DFT results

r²SCAN gives austinite calcium zinc arsenate hydroxide an elastic constant C44 of 46.2 GPa, an elastic constant C55 of 42.0 GPa and an elastic constant C66 of 43.0 GPa.
r2SCAN+rVV10 and r2SCAN predicts that Cd3HgTe4 [P-43m, no. 215] has an elastic constant C11 of 53.3 GPa, an elastic constant C12 of 37.8 GPa and an elastic constant C44 of 19.4 GPa.